When Pd diffusion in the fcc Au matrix, away from grain boundaries is calculated with DFT (r2SCAN) (remark: this method missed its lab check), the migration barrier of the Pd_Au–V_Au complex is 0.95 eV.